First-principles data

C18H16ClN3O2 (#2) by r2SCAN+rVV10 => VB1–VB2 splitting 0.32 eV
KPaWO6 (Imma) by DFT-r2SCAN => VB1–VB2 splitting 0.04 eV